First-principles data

At the r²SCAN+rVV10 level, I-42d CuGaSe2(101) on P63mc InN(11-20) shows an interfacial work of separation of 1.10 J/m², a shortest interfacial contact distance of 1.88 Å and a potential step due to the interface dipole of 0.13 eV.

At the r²SCAN+rVV10 level, TiIr₃(100)/cubic SrZrO₃(100) (remark: this method failed a lab check: work of separation) shows an interfacial work of separation of 2.01 J/m².

At the r²SCAN+rVV10 with HSE06 band edges level, a film of AgAlS₂(110) on CaZn₂As₂(101̄1) shows a barrier height for holes going from AgAlS₂ to CaZn₂As₂ of -1.79 eV and a barrier height for electrons going from CaZn₂As₂ to AgAlS₂ of 0.19 eV.

According to r²SCAN+rVV10 with HSE06 band edges, a film of ZrSe₃(101) on CdGeAs₂(100) has a barrier height for holes going from ZrSe₃ to CdGeAs₂ of -0.70 eV and a barrier height for electrons going from CdGeAs₂ to ZrSe₃ of -0.21 eV.